Relaxed structures from a DFT study of Al substituting for Si at the coincidence interface of tetragonal MoSi2(110) with O-terminated α-quartz SiO2(0001)

They can include metastable forms and reference structures, such as a clean host or a free molecule. Learned potentials proposed many of the starting structures, and made any amorphous part.

A periodic cell (AlMo47O84Si128), relaxed in r2SCAN with the first 48 atoms held:
260
Lattice="13.5521 0 0 6.7438 11.755 0 -0.2335 0.089 22.9267" pbc="T T T"
Si 16.516 5.208 0.252
Si 14.206 8.975 0.281
Si 16.353 10.419 0.336
Si 7.395 2.476 0.444
Si 11.933 5.32 0.374
Si 7.378 5.059 0.493
Si 9.69 6.48 0.521
Si 7.354 10.395 0.459
Si 11.919 10.469 0.474
Mo 9.691 11.632 0.635
Si 2.939 2.711 0.666
Mo 9.672 3.852 0.741
Mo 14.16 3.919 0.703
Mo 7.372 7.801 0.739
Mo 16.52 7.82 0.676
Mo 18.681 11.581 0.721
Si 5.207 1.284 0.845
Mo 5.17 3.839 0.82
Si 14.221 6.475 0.783
Mo 11.906 7.844 0.814
Mo 14.148 11.671 0.774
Si 9.551 1.259 0.918
Si 5.196 6.381 0.853
Si 9.777 9.135 0.862
Si 18.684 9.075 0.961
Si 13.561 1.619 1.105
Si 11.735 5.017 20.385
Si 16.52 6.663 20.63
Si 7.005 3.799 20.745
Si 12.997 10.16 20.708
Si 10.858 0.272 20.845
Si 2.146 1.629 20.866
O 11.549 3.495 20.899
Si 7.978 8.313 20.953
O 2.802 5.294 21.49
O 13.618 8.91 21.526
O 2.365 0.235 21.636
O 16.378 7.924 21.607
O 7.434 2.557 21.688
O 6.739 5.064 21.739
O 11.591 6.006 21.662
O 17.234 10.795 21.851
O 12.468 11.173 21.883
O 11.331 1.356 22
O 8.478 7.139 22.009
O 7.2 9.367 21.969
O 1.94 2.75 22.056
Si 11.523 3.014 22.494
Si 4.031 0.563 2.943
Mo 1.801 1.884 2.881
Si 8.575 3.204 2.912
Si 13.048 3.305 2.928
Si 6.305 4.481 2.928
Si 10.806 4.501 2.858
Si 15.312 4.529 2.896
Mo 8.556 5.828 2.934
Si 10.82 7.13 2.939
Si 15.356 7.148 2.92
Si 8.515 8.411 2.934
Si 13.062 8.454 2.913
Si 8.551 11.036 2.891
Si 13.072 11.021 2.904
Si 17.55 11.034 2.892
Si 8.536 0.553 3.009
Mo 6.291 1.891 3.01
Mo 10.835 1.871 2.985
Si 4.05 3.229 2.964
Mo 4.038 5.83 3.007
Mo 13.074 5.84 2.956
Si 6.311 7.116 2.975
Si 17.537 8.421 3.02
Mo 6.297 9.727 3.013
Mo 10.788 9.745 3.016
Mo 15.328 9.729 3.005
Si 13.072 0.473 3.069
Si 5.19 1.245 5.187
Si 0.67 1.255 5.214
Si 9.716 1.254 5.213
Si 2.895 2.546 5.187
Si 7.439 2.551 5.232
Si 11.938 2.555 5.229
Mo 14.205 3.845 5.187
Mo 5.168 3.859 5.223
Mo 9.69 3.859 5.204
Si 2.902 5.169 5.224
Si 7.444 5.162 5.193
Si 11.943 5.165 5.205
Si 9.664 6.449 5.176
Si 5.15 6.463 5.208
Si 14.181 6.465 5.178
Mo 7.421 7.766 5.229
Mo 11.936 7.767 5.211
Mo 16.452 7.767 5.243
Si 5.164 9.085 5.241
Si 9.678 9.081 5.199
Si 14.205 9.09 5.192
Si 7.409 10.365 5.246
Si 11.93 10.38 5.22
Si 16.436 10.375 5.218
Mo 9.649 11.709 5.201
Mo 14.182 11.695 5.236
Mo 18.703 11.687 5.238
Si 4.035 0.573 7.421
Mo 10.828 1.93 7.443
Si 10.809 7.106 7.436
Si 15.327 7.136 7.444
Mo 10.79 9.721 7.446
Si 8.566 0.599 7.49
Si 13.054 0.603 7.48
Mo 1.778 1.901 7.453
Mo 6.299 1.896 7.465
Si 4.053 3.213 7.458
Si 8.594 3.2 7.536
Si 13.063 3.194 7.53
Si 6.299 4.5 7.48
Si 10.818 4.484 7.532
Si 15.325 4.495 7.513
Mo 4.024 5.824 7.469
Mo 8.554 5.794 7.474
Mo 13.085 5.804 7.471
Si 6.29 7.12 7.49
Si 8.546 8.405 7.483
Si 13.059 8.427 7.471
Si 17.613 8.464 7.546
Mo 6.28 9.71 7.485
Mo 15.314 9.733 7.481
Si 8.517 11.022 7.479
Si 13.045 11.037 7.488
Si 17.579 11.063 7.531
Si 5.121 1.255 9.641
Si 2.93 2.439 9.647
Mo 5.148 3.852 9.615
Mo 11.959 7.739 9.647
Mo 9.591 11.658 9.639
Si 0.597 1.251 9.675
Si 7.372 2.554 9.744
Si 7.456 5.107 9.728
Si 12.055 5.077 9.742
Si 2.963 5.241 9.745
Si 9.723 6.447 9.68
Si 5.137 6.469 9.727
Si 14.191 6.459 9.694
Mo 7.445 7.726 9.718
Mo 16.445 7.838 9.708
Si 9.732 9.037 9.722
Mo 14.074 11.696 9.696
Mo 18.74 11.652 9.675
Al 9.725 1.262 9.833
Mo 14.312 3.811 9.787
Mo 9.738 3.907 9.812
Si 14.184 9.131 9.761
Si 7.383 10.324 9.764
Si 11.839 10.358 9.751
Si 16.405 10.464 9.752
Mo 5.152 9.122 10.248
Mo 12.005 2.524 10.809
Si 6.736 0.525 11.925
O 10.037 3.713 11.944
Si 15.633 3.954 11.859
Si 7.626 6.735 11.913
Si 16.644 8.707 11.943
Si 8.941 11.373 11.906
Si 12.299 7.585 11.971
O 3.534 3.255 12.326
O 5.417 1.301 12.532
O 18.259 8.806 12.527
O 12.506 2.005 12.613
O 0.869 0.071 12.738
O 8.749 5.899 12.745
O 13.596 6.985 12.757
O 9.612 10.223 12.824
O 6.319 6.678 12.927
O 15.783 9.644 12.941
O 15.314 4.939 13.119
O 7.658 0.225 13.233
Si 9.42 4.474 13.225
O 11.343 8.14 13.159
Si 4.507 2.396 13.328
Si 13.394 1.038 13.559
Si 5.546 7.911 13.637
Si 14.351 6.036 13.831
Si 10.463 9.315 13.833
O 8.227 3.64 14.008
Si 15.238 10.788 13.952
O 5.549 3.375 14.079
O 3.498 1.601 14.316
O 10.598 4.841 14.287
O 6.683 8.843 14.315
O 12.387 0.127 14.449
O 14.383 1.882 14.548
O 4.435 7.344 14.648
O 11.51 10.306 14.56
O 13.223 5.274 14.681
O 15.327 6.97 14.726
O 16.498 11.449 14.678
O 9.377 8.581 14.766
O 14.191 10.074 14.945
Si 6.909 3.553 14.963
Si 2.249 1.845 15.335
Si 11.762 5.119 15.367
Si 7.895 8.713 15.398
Si 17.875 11.758 15.458
Si 16.691 7.101 15.593
Si 12.731 10.249 15.624
O 6.724 4.924 15.802
O 7.004 2.297 15.993
O 2.443 3.286 16.011
O 10.905 1.396 16.237
O 11.433 6.493 16.166
O 7.647 7.378 16.234
O 7.878 10.033 16.304
O 2.305 0.652 16.423
O 11.889 3.868 16.38
O 3.382 5.735 16.408
O 12.684 11.636 16.431
O 12.498 8.952 16.528
O 18.143 10.53 16.483
O 16.55 8.384 16.564
Si 7.271 5.971 16.902
Si 6.564 1.206 17.112
Si 2.71 4.438 17.104
Si 11.32 2.609 17.213
Si 11.961 7.601 17.22
Si 8.494 11.152 17.28
Si 17.351 9.489 17.447
O 8.623 5.357 17.537
O 14.832 4.864 17.725
O 7.914 0.764 17.903
O 9.999 3.11 18.005
O 6.106 6.289 17.977
O 13.238 7.013 18.004
O 5.398 1.79 18.074
O 12.477 2.061 18.206
O 3.744 3.88 18.201
O 10.716 8.053 18.16
O 9.701 10.53 18.169
O 7.256 11.642 18.181
O 4.908 8.711 18.341
O 16.25 10.339 18.29
Si 9.352 4.449 18.651
Si 14.173 5.934 18.751
Si 5.559 7.387 19.042
Si 15.336 11.504 18.965
Si 13.246 0.939 19.08
Si 4.539 2.763 19.053
Si 10.348 9.342 19.074
O 10.563 5.314 19.302
O 15.382 6.708 19.472
O 8.219 4.055 19.721
O 13.213 5.126 19.757
O 11.719 9.815 19.777
O 14.136 10.841 19.801
O 9.573 0.619 19.938
O 3.435 1.949 19.922
O 4.434 6.673 19.928
O 6.864 7.815 19.912
O 18.896 11.812 19.907
O 0.762 1.679 20.031
O 5.608 3.506 19.997
O 9.246 8.916 20.185

A periodic cell (AlMo47O84Si128), relaxed in r2SCAN with the first 48 atoms held:
260
Lattice="13.5521 0 0 6.7438 11.755 0 -0.2335 0.089 22.9267" pbc="T T T"
Si 16.516 5.208 0.252
Si 14.206 8.975 0.281
Si 16.353 10.419 0.336
Si 7.395 2.476 0.444
Si 11.933 5.32 0.374
Si 7.378 5.059 0.493
Si 9.69 6.48 0.521
Si 7.354 10.395 0.459
Si 11.919 10.469 0.474
Mo 9.691 11.632 0.635
Si 2.939 2.711 0.666
Mo 9.672 3.852 0.741
Mo 14.16 3.919 0.703
Mo 7.372 7.801 0.739
Mo 16.52 7.82 0.676
Mo 18.681 11.581 0.721
Si 5.207 1.284 0.845
Mo 5.17 3.839 0.82
Si 14.221 6.475 0.783
Mo 11.906 7.844 0.814
Mo 14.148 11.671 0.774
Si 9.551 1.259 0.918
Si 5.196 6.381 0.853
Si 9.777 9.135 0.862
Si 18.684 9.075 0.961
Si 13.561 1.619 1.105
Si 11.735 5.017 20.385
Si 16.52 6.663 20.63
Si 7.005 3.799 20.745
Si 12.997 10.16 20.708
Si 10.858 0.272 20.845
Si 2.146 1.629 20.866
O 11.549 3.495 20.899
Si 7.978 8.313 20.953
O 2.802 5.294 21.49
O 13.618 8.91 21.526
O 2.365 0.235 21.636
O 16.378 7.924 21.607
O 7.434 2.557 21.688
O 6.739 5.064 21.739
O 11.591 6.006 21.662
O 17.234 10.795 21.851
O 12.468 11.173 21.883
O 11.331 1.356 22
O 8.478 7.139 22.009
O 7.2 9.367 21.969
O 1.94 2.75 22.056
Si 11.523 3.014 22.494
Si 4.031 0.559 2.943
Mo 1.801 1.881 2.881
Si 8.577 3.201 2.911
Si 13.049 3.304 2.927
Si 6.305 4.479 2.928
Si 10.808 4.499 2.856
Si 15.312 4.525 2.896
Mo 8.557 5.824 2.935
Si 10.821 7.127 2.94
Si 15.356 7.144 2.92
Si 8.516 8.408 2.935
Si 13.062 8.451 2.914
Si 8.552 11.033 2.89
Si 13.072 11.018 2.903
Si 17.55 11.031 2.889
Si 8.536 0.549 3.007
Mo 6.292 1.889 3.008
Mo 10.836 1.869 2.984
Si 4.049 3.226 2.964
Mo 4.037 5.828 3.006
Mo 13.074 5.838 2.957
Si 6.312 7.113 2.975
Si 17.538 8.418 3.017
Mo 6.299 9.724 3.013
Mo 10.789 9.741 3.018
Mo 15.328 9.725 3.002
Si 13.074 0.469 3.066
Si 0.672 1.249 5.213
Si 5.19 1.24 5.187
Si 9.719 1.25 5.207
Si 2.895 2.539 5.189
Si 7.438 2.545 5.224
Si 11.943 2.551 5.217
Mo 14.204 3.838 5.188
Mo 5.169 3.851 5.221
Mo 9.695 3.851 5.207
Si 2.901 5.162 5.223
Si 7.445 5.158 5.192
Si 11.945 5.161 5.209
Si 9.666 6.444 5.179
Si 5.15 6.456 5.208
Si 14.181 6.46 5.179
Mo 7.424 7.757 5.229
Mo 11.936 7.761 5.215
Mo 16.451 7.764 5.238
Si 5.168 9.077 5.234
Si 9.681 9.076 5.203
Si 14.204 9.087 5.192
Si 7.412 10.358 5.248
Si 11.932 10.376 5.226
Si 16.435 10.37 5.211
Mo 9.651 11.704 5.202
Mo 14.182 11.691 5.229
Mo 18.703 11.686 5.236
Si 4.037 0.564 7.421
Si 10.813 7.102 7.446
Si 15.33 7.132 7.442
Si 8.573 0.598 7.469
Si 13.056 0.585 7.474
Mo 1.773 1.89 7.454
Mo 6.307 1.887 7.462
Mo 10.818 1.915 7.467
Si 4.051 3.205 7.458
Si 8.582 3.2 7.506
Si 13.066 3.187 7.53
Si 6.297 4.493 7.481
Si 10.82 4.475 7.533
Si 15.323 4.487 7.516
Mo 4.028 5.803 7.456
Mo 8.558 5.783 7.481
Mo 13.084 5.795 7.473
Si 6.292 7.112 7.489
Si 8.545 8.398 7.489
Si 13.065 8.423 7.476
Si 17.615 8.451 7.529
Mo 6.285 9.704 7.468
Mo 10.797 9.716 7.453
Mo 15.311 9.748 7.471
Si 8.519 11.01 7.482
Si 13.059 11.037 7.506
Si 17.588 11.035 7.509
Si 5.126 1.241 9.639
Si 2.93 2.434 9.648
Mo 5.144 3.842 9.613
Mo 16.486 7.828 9.642
Mo 9.593 11.649 9.637
Si 0.589 1.235 9.675
Si 9.803 1.248 9.733
Si 7.376 2.549 9.734
Si 7.457 5.09 9.733
Si 2.954 5.245 9.742
Si 9.727 6.426 9.687
Si 5.134 6.455 9.731
Si 14.213 6.473 9.704
Mo 7.438 7.713 9.722
Mo 11.967 7.74 9.656
Si 9.732 9.031 9.726
Si 16.43 10.43 9.746
Mo 18.711 11.647 9.661
Mo 14.131 11.729 9.704
Mo 9.737 3.84 9.792
Mo 14.305 3.798 9.789
Si 12.053 5.069 9.751
Si 14.222 9.126 9.772
Si 7.362 10.306 9.764
Si 11.857 10.356 9.754
Mo 5.148 9.075 10.347
Mo 11.962 2.483 10.79
Si 6.742 0.535 11.94
O 10.038 3.681 11.937
Si 15.6 3.936 11.868
Si 7.632 6.726 11.92
Si 8.948 11.373 11.906
Si 12.298 7.594 11.984
Al 16.568 8.724 12.03
O 3.515 3.257 12.318
O 5.381 1.308 12.467
O 18.332 8.839 12.509
O 12.498 1.989 12.592
O 0.873 0.068 12.733
O 8.767 5.878 12.724
O 13.588 6.972 12.761
O 9.643 10.25 12.835
O 6.355 6.69 12.963
O 15.288 4.919 13.129
O 15.597 9.63 13.072
Si 9.431 4.453 13.217
O 11.347 8.155 13.173
O 7.566 0.246 13.303
Si 4.501 2.396 13.306
Si 13.399 1.042 13.549
Si 5.586 7.958 13.63
Si 14.347 6.034 13.841
Si 10.506 9.359 13.851
O 5.564 3.364 14.039
O 8.239 3.634 14.019
Si 15.196 10.835 14.027
O 3.508 1.609 14.314
O 10.615 4.833 14.27
O 6.737 8.875 14.312
O 12.413 0.145 14.471
O 14.397 1.913 14.507
O 11.59 10.35 14.524
O 4.454 7.4 14.638
O 16.514 11.542 14.612
O 13.227 5.298 14.72
O 15.355 6.977 14.69
O 9.431 8.67 14.829
Si 6.908 3.513 14.954
O 14.237 10.243 15.184
Si 2.246 1.819 15.325
Si 11.756 5.114 15.376
Si 7.923 8.697 15.412
Si 17.871 11.766 15.442
Si 16.714 7.094 15.572
Si 12.711 10.295 15.697
O 6.702 4.848 15.843
O 6.98 2.223 15.945
O 2.439 3.22 16.081
O 7.684 7.288 16.119
O 11.401 6.471 16.193
O 2.27 0.562 16.338
O 10.919 1.373 16.277
O 3.395 5.689 16.33
O 11.885 3.852 16.372
O 7.833 9.929 16.43
O 18.101 10.498 16.428
O 12.437 8.942 16.503
O 16.55 8.329 16.599
O 12.537 11.637 16.564
Si 7.268 5.945 16.882
Si 6.524 1.208 17.13
Si 2.702 4.442 17.098
Si 11.319 2.607 17.225
Si 11.927 7.599 17.226
Si 8.475 11.124 17.29
Si 17.336 9.48 17.436
O 8.616 5.357 17.546
O 14.823 4.916 17.684
O 7.884 0.763 17.906
O 6.107 6.336 17.94
O 9.993 3.111 18.006
O 13.216 7.04 18.016
O 5.399 1.885 18.075
O 12.474 2.09 18.235
O 3.714 3.942 18.244
O 10.687 8.058 18.169
O 9.699 10.556 18.193
O 7.255 11.679 18.174
O 4.908 8.742 18.349
O 16.239 10.343 18.27
Si 9.348 4.448 18.653
Si 14.163 5.954 18.741
Si 5.557 7.407 19.032
Si 15.329 11.504 18.957
Si 13.241 0.955 19.089
Si 4.52 2.813 19.069
Si 10.341 9.354 19.082
O 10.554 5.313 19.31
O 15.372 6.71 19.481
O 8.211 4.045 19.716
O 13.207 5.126 19.739
O 11.72 9.813 19.777
O 14.14 10.837 19.806
O 9.574 0.613 19.93
O 3.427 1.96 19.917
O 4.429 6.683 19.912
O 6.864 7.816 19.911
O 18.898 11.814 19.909
O 0.756 1.685 20.048
O 5.585 3.534 20.032
O 9.245 8.928 20.198

A slab (AlMo47O84Si128, net moment 1.7 μB), relaxed in r2SCAN with the first 48 atoms held:
260
Lattice="13.5521 0 0 6.7438 11.755 0 0 0 35.76" pbc="T T F"
Si 11.735 5.017 15.068
Si 16.52 6.663 15.313
Si 7.005 3.799 15.428
Si 12.997 10.16 15.391
Si 10.858 0.272 15.528
Si 2.146 1.629 15.549
O 11.549 3.495 15.582
Si 7.978 8.313 15.636
O 16.354 5.294 16.173
O 13.618 8.91 16.209
O 2.365 0.235 16.319
O 11.591 6.006 16.345
O 16.378 7.924 16.29
O 7.434 2.557 16.372
O 6.739 5.064 16.422
O 17.234 10.795 16.534
O 12.468 11.173 16.567
O 11.331 1.356 16.683
O 1.94 2.75 16.739
O 8.478 7.139 16.692
O 7.2 9.367 16.652
Si 11.523 3.014 17.177
Si 16.282 5.297 17.862
Si 13.972 9.064 17.891
Si 16.12 10.508 17.946
Si 11.7 5.409 17.984
Si 7.162 2.565 18.054
Si 7.144 5.148 18.103
Si 9.457 6.569 18.131
Si 7.121 10.484 18.069
Si 11.685 10.558 18.084
Mo 9.457 11.721 18.245
Si 2.705 2.8 18.276
Mo 13.926 4.008 18.313
Mo 7.139 7.89 18.349
Mo 16.287 7.909 18.286
Mo 18.447 11.67 18.331
Mo 7.171 0.005 18.384
Mo 4.936 3.928 18.43
Mo 9.439 3.941 18.351
Si 13.987 6.564 18.393
Mo 11.673 7.933 18.424
Si 9.317 1.348 18.528
Si 4.974 1.372 18.454
Si 4.962 6.47 18.463
Si 9.544 9.224 18.472
Si 18.451 9.164 18.571
Si 13.327 1.708 18.715
O 4.027 2.932 6.502
O 4.992 1.677 6.696
O 5.428 7.739 6.848
O 13.777 0.622 6.862
O 8.92 5.309 6.888
O 11.012 8.505 6.965
O 15.118 11.377 7.111
O 15.073 5.354 7.185
O 7.626 11.168 7.71
Si 4.436 2.475 7.998
O 8.367 6.202 8.114
O 17.595 9.545 8.068
O 11.451 7.614 8.236
O 15.634 4.368 8.329
Si 5.093 8.264 8.332
Si 9.087 4.775 8.405
O 16.235 9.175 8.427
Si 13.545 0.545 8.46
Si 10.579 8.974 8.452
Si 15.377 10.635 8.485
Si 14.602 5.572 8.722
O 5.467 3.342 8.872
O 3.416 1.702 8.966
O 8.162 3.584 8.968
O 9.075 8.889 8.96
O 12.12 0.211 9.079
O 10.517 4.702 9.113
O 6.396 8.836 9.107
O 13.123 5.206 9.181
O 11.344 10.195 9.184
O 4.347 7.208 9.311
O 14.041 10.125 9.264
O 14.307 1.577 9.435
O 16.226 11.608 9.484
O 15.197 6.768 9.617
Si 6.768 3.547 9.798
Si 7.782 8.754 9.907
Si 11.77 5.091 10.047
Si 2.239 1.773 10.059
Si 12.687 10.22 10.106
Si 10.924 0.047 10.151
Si 16.658 7.014 10.31
O 6.631 4.961 10.569
O 7.83 7.364 10.735
O 6.848 2.328 10.849
O 2.297 3.213 10.773
O 11.478 6.482 10.825
O 7.869 10.002 10.944
O 10.853 1.419 10.997
O 12.667 11.582 10.987
O 2.45 0.581 11.142
O 11.972 3.878 11.107
O 3.409 5.648 11.139
O 12.581 8.937 11.087
O 17.999 10.54 11.13
O 16.55 8.274 11.33
Si 7.288 6.074 11.529
Si 6.499 1.087 11.809
Si 2.72 4.362 11.815
Si 12.041 7.62 11.83
Si 11.324 2.638 11.919
Si 8.5 11.106 11.929
Si 17.297 9.47 12.122
O 8.596 5.429 12.245
O 14.881 4.821 12.503
O 7.883 0.68 12.561
O 6.134 6.498 12.577
O 13.294 7.01 12.642
O 10.002 3.184 12.688
O 3.8 3.75 12.841
O 10.806 8.069 12.796
O 7.252 11.658 12.806
O 5.363 1.556 12.877
O 12.452 2.072 12.941
O 9.652 10.467 12.88
O 16.197 10.278 13.006
O 18.444 8.817 13.078
Si 9.337 4.507 13.334
Si 14.187 5.937 13.438
Si 15.329 11.478 13.646
Si 13.248 0.924 13.744
Si 4.569 2.667 13.743
Si 5.539 7.471 13.714
Si 10.366 9.304 13.742
O 10.549 5.351 14.017
O 15.357 6.735 14.197
O 8.23 4.088 14.431
O 13.206 5.15 14.447
O 11.713 9.812 14.478
O 14.146 10.862 14.54
O 12.171 0.048 14.615
O 9.581 0.607 14.608
O 4.424 6.691 14.581
O 6.829 7.838 14.638
O 14.325 1.654 14.709
O 3.458 1.943 14.671
O 5.636 3.469 14.653
O 9.278 8.84 14.868
Mo 1.568 1.974 20.505
Si 8.34 3.294 20.51
Si 12.817 3.397 20.531
Si 6.065 4.571 20.546
Si 10.575 4.596 20.456
Si 15.082 4.619 20.51
Si 10.585 7.22 20.543
Si 15.124 7.235 20.532
Si 8.28 8.501 20.545
Si 12.831 8.547 20.521
Si 8.317 11.129 20.501
Si 12.838 11.111 20.512
Si 17.319 11.123 20.503
Si 8.3 0.641 20.612
Si 3.798 0.657 20.551
Mo 6.056 1.978 20.62
Mo 10.603 1.962 20.589
Si 3.817 3.32 20.581
Mo 3.804 5.923 20.63
Mo 8.318 5.92 20.551
Mo 12.842 5.936 20.572
Si 6.074 7.204 20.592
Si 17.304 8.507 20.64
Mo 6.064 9.815 20.625
Mo 10.555 9.838 20.633
Mo 15.096 9.818 20.62
Si 12.841 0.565 20.678
Mo 2.674 0.045 22.825
Mo 7.208 0.029 22.85
Mo 11.73 0.018 22.843
Si 4.952 1.339 22.802
Si 9.48 1.341 22.797
Si 13.991 1.351 22.829
Si 2.669 2.644 22.821
Si 7.192 2.637 22.817
Si 11.71 2.646 22.819
Mo 4.936 3.943 22.848
Mo 13.974 3.94 22.8
Mo 9.457 3.95 22.797
Si 7.2 5.26 22.808
Si 11.713 5.263 22.802
Si 4.914 6.544 22.849
Si 9.428 6.547 22.785
Si 13.959 6.563 22.798
Mo 11.7 7.869 22.818
Si 9.441 9.174 22.805
Si 13.972 9.18 22.802
Si 7.178 10.463 22.841
Si 11.706 10.483 22.832
Si 16.199 10.466 22.81
Si 16.229 5.256 22.858
Mo 7.178 7.865 22.855
Mo 16.22 7.863 22.882
Si 18.483 9.169 22.855
Si 3.787 0.673 25.05
Mo 10.586 1.982 25.036
Si 8.331 3.314 25.014
Mo 10.566 9.833 25.044
Si 8.323 0.685 25.101
Si 12.846 0.706 25.12
Mo 1.552 1.995 25.072
Mo 6.062 1.978 25.083
Si 12.826 3.29 25.13
Si 6.053 4.581 25.118
Si 10.593 4.6 25.077
Si 15.093 4.599 25.105
Mo 3.814 5.891 25.107
Mo 8.325 5.904 25.075
Mo 12.851 5.915 25.054
Si 10.579 7.226 25.055
Si 8.308 8.505 25.09
Si 12.819 8.513 25.054
Si 17.324 8.509 25.138
Mo 6.034 9.824 25.121
Mo 15.071 9.839 25.108
Si 8.3 11.126 25.085
Si 17.351 11.135 25.08
Si 12.831 11.15 25.138
Si 3.821 3.301 25.162
Si 6.053 7.194 25.154
Si 15.109 7.211 25.152
Mo 2.663 0.004 27.209
Si 7.292 2.667 27.234
Mo 9.456 3.978 27.221
Mo 11.693 7.878 27.194
Mo 11.756 0.049 27.341
Si 4.885 1.238 27.273
Si 9.517 1.403 27.309
Mo 13.895 3.91 27.32
Si 11.751 5.382 27.344
Si 9.475 6.647 27.335
Mo 7.165 7.87 27.292
Si 9.453 9.194 27.31
Si 13.858 9.241 27.304
Si 11.597 10.429 27.344
Si 16.252 10.611 27.295
Mo 7.236 0.08 27.363
Si 14.071 1.307 27.382
Si 2.626 2.603 27.375
Mo 5.031 3.832 27.389
Si 7.166 5.241 27.371
Si 13.928 6.539 27.365
Mo 16.187 8.011 27.363
Al 16.225 5.234 27.513
Si 4.852 6.475 27.541
Mo 18.505 9.127 27.471
Si 7.184 10.445 27.462
Mo 11.705 2.725 27.68
Si 6.038 2.083 29.115
Si 15.277 9.605 29.196
Si 8.534 5.664 29.28
Si 10.708 4.402 29.388
Si 12.529 1.151 29.486
Si 12.91 3.483 29.842
